DFT (PBEsol) run on tetragonal Rb₂Ca₂PAs (P4mm, No. 99) finished: elastic Debye temperature θD = 207.1 K